Calculated properties

1. gaseous BH2(SiH3), name: (silyl)borane: binary-encounter-Bethe (BEB) theory on G0W0 levels//ωB97X-D3(BJ) (remark: not checked against measurements) total electron impact ionisation cross-section at 12 eV 0.119 Å², total electron impact ionisation cross-section at 15 eV 1.18 Å², total electron impact ionisation cross-section at 20 eV 3.20 Å², total electron impact ionisation cross-section at 30 eV 5.88 Å², total electron impact ionisation cross-section at 50 eV 7.49 Å², total electron impact ionisation cross-section at 70 eV 7.55 Å²
2. gaseous BrO2, name: bromine dioxide: binary-encounter-Bethe (BEB) theory on Hartree-Fock orbitals with an ωB97M-V threshold (remark: not checked against measurements; its ionization threshold is unsure) total electron impact ionisation cross-section at 12 eV 0.0771 Å², total electron impact ionisation cross-section at 15 eV 0.427 Å²
3. gaseous IrFCl, name: chlorofluoroiridium: binary-encounter-Bethe (BEB) theory on G0W0 levels//ωB97X-D3(BJ) (remark: not checked against measurements) total electron impact ionisation cross-section at 12 eV 0.239 Å², total electron impact ionisation cross-section at 15 eV 1.27 Å², total electron impact ionisation cross-section at 20 eV 3.51 Å², total electron impact ionisation cross-section at 30 eV 6.61 Å², total electron impact ionisation cross-section at 50 eV 9.24 Å², total electron impact ionisation cross-section at 70 eV 9.93 Å²
4. gaseous MgCl(OH), name: chloro(hydroxo)magnesium: binary-encounter-Bethe (BEB) theory on G0W0 levels//ωB97X-D3(BJ) (remark: not checked against measurements) total electron impact ionisation cross-section at 12 eV 0.169 Å², total electron impact ionisation cross-section at 15 eV 1.48 Å², total electron impact ionisation cross-section at 20 eV 3.47 Å², total electron impact ionisation cross-section at 30 eV 5.99 Å², total electron impact ionisation cross-section at 50 eV 7.90 Å², total electron impact ionisation cross-section at 70 eV 8.21 Å²
5. gaseous LaCl3(thf), name: trichloro(tetrahydrofuran)lanthanum: binary-encounter-Bethe (BEB) theory on G0W0 levels//ωB97X-D3(BJ) (remark: not checked against measurements) total electron impact ionisation cross-section at 12 eV 0.947 Å², total electron impact ionisation cross-section at 15 eV 4.69 Å², total electron impact ionisation cross-section at 20 eV 10.8 Å², total electron impact ionisation cross-section at 30 eV 19.5 Å², total electron impact ionisation cross-section at 50 eV 26.6 Å², total electron impact ionisation cross-section at 70 eV 27.9 Å²
6. gaseous AsOF, name: fluorooxoarsenic: binary-encounter-Bethe (BEB) theory on G0W0 levels//ωB97X-D3(BJ) (remark: not checked against measurements) total electron impact ionisation cross-section at 12 eV 0.0122 Å², total electron impact ionisation cross-section at 15 eV 0.424 Å², total electron impact ionisation cross-section at 20 eV 1.54 Å², total electron impact ionisation cross-section at 30 eV 3.40 Å², total electron impact ionisation cross-section at 50 eV 5.18 Å², total electron impact ionisation cross-section at 70 eV 5.78 Å²
7. gaseous GeH(OMe)3, name: trimethoxygermane: binary-encounter-Bethe (BEB) theory on G0W0 levels//ωB97X-D3(BJ) (remark: not checked against measurements) total electron impact ionisation cross-section at 12 eV 0.346 Å², total electron impact ionisation cross-section at 15 eV 1.72 Å², total electron impact ionisation cross-section at 20 eV 5.35 Å², total electron impact ionisation cross-section at 30 eV 11.1 Å², total electron impact ionisation cross-section at 50 eV 16.2 Å², total electron impact ionisation cross-section at 70 eV 17.5 Å²
8. gaseous NFCl2, name: dichlorofluoroamine: binary-encounter-Bethe (BEB) theory on G0W0 levels//ωB97X-D3(BJ) (remark: not checked against measurements) total electron impact ionisation cross-section at 12 eV 0.0502 Å², total electron impact ionisation cross-section at 15 eV 0.818 Å², total electron impact ionisation cross-section at 20 eV 2.65 Å², total electron impact ionisation cross-section at 30 eV 5.56 Å², total electron impact ionisation cross-section at 50 eV 8.31 Å², total electron impact ionisation cross-section at 70 eV 9.09 Å²
9. gaseous IrCl3Br, name: bromotrichloroiridium: binary-encounter-Bethe (BEB) theory on G0W0 levels//ωB97X-D3(BJ) (remark: not checked against measurements; a ground state's spin is unsure) total electron impact ionisation cross-section at 12 eV 0.606 Å², total electron impact ionisation cross-section at 15 eV 3.33 Å², total electron impact ionisation cross-section at 20 eV 8.36 Å², total electron impact ionisation cross-section at 30 eV 14.7 Å², total electron impact ionisation cross-section at 50 eV 19.5 Å², total electron impact ionisation cross-section at 70 eV 20.2 Å²
10. gaseous MoO2(NEtMe), name: (ethylmethylamido)dioxomolybdenum: binary-encounter-Bethe (BEB) theory on Hartree-Fock orbitals with an ωB97M-V threshold (remark: not checked against measurements) total electron impact ionisation cross-section at 12 eV 0.469 Å²
11. gaseous MoF2Cl3, name: trichlorodifluoromolybdenum: binary-encounter-Bethe (BEB) theory on G0W0 levels//ωB97X-D3(BJ) (remark: not checked against measurements) total electron impact ionisation cross-section at 12 eV 0.142 Å², total electron impact ionisation cross-section at 15 eV 1.80 Å², total electron impact ionisation cross-section at 20 eV 5.44 Å², total electron impact ionisation cross-section at 30 eV 10.7 Å², total electron impact ionisation cross-section at 50 eV 15.2 Å², total electron impact ionisation cross-section at 70 eV 16.4 Å²
12. gaseous CFCl, name: chlorofluoromethylene: binary-encounter-Bethe (BEB) theory on G0W0 levels//ωB97X-D3(BJ) (remark: not checked against measurements) total electron impact ionisation cross-section at 12 eV 0.0823 Å², total electron impact ionisation cross-section at 15 eV 0.569 Å², total electron impact ionisation cross-section at 20 eV 1.68 Å², total electron impact ionisation cross-section at 30 eV 3.59 Å², total electron impact ionisation cross-section at 50 eV 5.40 Å², total electron impact ionisation cross-section at 70 eV 5.93 Å²